Simulation summary

zircon-type ZrSiO₄, Ir(Si) defect, in the growth that favours it most, with chemical potentials relative to the elements of -0.66 eV for Ir and -7.11 eV for Si
functional: r2SCAN with HSE06 band edges
remark: not converged with the cell's size; not checked against measurements
ΔEf(q = -3) with the Fermi energy at the VBM: 17.17 eV
ΔHf (EF = E_VBM + Eg/2): 3.68 eV

luzonite Ga3AlAs4 [P-43m], bromine substitutional on arsenic, ordered phase of the alloy, optimal growth conditions for incorporation, chemical potentials of -1.56 eV (Br) and -0.9 eV (As) relative to their elemental references
functional: r2SCAN with HSE06 band edges
remark: not checked against measurements
ΔEf(q = +2) with the Fermi energy at the VBM: 0.29 eV
ΔEf(q = 0) with the Fermi energy at the VBM: 3.08 eV
ΔHf (EF = E_VBM + Eg/2): 1.97 eV

Al8 As7 Sb1 [F-43m, cubic], Znᵢ defect, an ordered alloy, in the growth that favours it most, with chemical potentials relative to the elements of 0 eV for Zn
functional: r2SCAN with HSE06 band edges
remark: a lower state may be missing; not checked against measurements
ΔEf(q = +2) with the Fermi energy at the VBM: 0.28 eV
ΔEf(q = 0) with the Fermi energy at the VBM: 2.31 eV

MgZn7Se8 [F-43m], interstitial C, an ordered alloy, in the growth that favours it most, with chemical potentials relative to the elements of 0 eV for C
functional: r2SCAN with HSE06 band edges
remark: a lower state may be missing; an unsure finite-size correction; not checked against measurements
ΔEf(q = +4) with the Fermi energy at the VBM: 4.16 eV

A-type lanthanum(III) oxide, Ir(La) defect, in the growth that favours it most, with chemical potentials relative to the elements of 0 eV for Ir and -6.75 eV for La
functional: r2SCAN with HSE06 band edges
remark: not checked against measurements
ΔEf(q = +4) with the Fermi energy at the VBM: -3.93 eV
ΔEf(q = +3) with the Fermi energy at the VBM: -3.45 eV
ΔEf(q = +2) with the Fermi energy at the VBM: -1.83 eV
ΔEf(q = +1) with the Fermi energy at the VBM: 0.01 eV
ΔEf(q = 0) with the Fermi energy at the VBM: 1.98 eV
ΔEf(q = -1) with the Fermi energy at the VBM: 4.67 eV

Dy2O3 [Ia-3], Ta on Dy's site, on the 24d site with 6 O neighbours at a mean 2.28 Å, in the growth that favours it most, with chemical potentials relative to the elements of 0 eV for Ta and -2.35 eV for Dy
functional: r2SCAN with HSE06 band edges
remark: the guest's 4f shell is frozen; not checked against measurements
ΔEf(q = +1) with the Fermi energy at the VBM: -2.40 eV
ΔEf(q = 0) with the Fermi energy at the VBM: 2.23 eV
ΔHf (EF = E_VBM + Eg/2): -1.55 eV

rhombohedral barium titanium oxide [R3m, rhombohedral], Sn(Ti) defect, in the growth that favours it most, with chemical potentials relative to the elements of 0 eV for Sn and -4.72 eV for Ti
functional: r2SCAN with HSE06 band edges
remark: not checked against measurements
ΔEf(q = 0) with the Fermi energy at the VBM: 0.06 eV
ΔHf (EF = E_VBM + Eg/2): 0.06 eV

orthorhombic antimony(III) sulfide, Te(S) defect, on the 4c site with 3 Sb neighbours at a mean 2.63 Å, in the growth that favours it most, with chemical potentials relative to the elements of -0.22 eV for Te and -0.53 eV for S
functional: r2SCAN+rVV10 with HSE06 band edges
remark: not checked against measurements
ΔEf(q = +1) with the Fermi energy at the VBM: 0.30 eV

alpha-gallia, Ptᵢ defect, in the growth that favours it most, with chemical potentials relative to the elements of 0 eV for Pt
functional: r2SCAN with HSE06 band edges
remark: a lower state may be missing; an unsure finite-size correction; not checked against measurements
ΔEf(q = +3) with the Fermi energy at the VBM: -1.65 eV

rhombohedral yttrium oxide fluoride [R-3m, rhombohedral], Ir(Y) defect, with the pure elements as reservoirs
functional: HSE06
remark: a hybrid suits this metal reservoir poorly; not checked against measurements
ΔEf(q = -2) with the Fermi energy at the VBM: 17.61 eV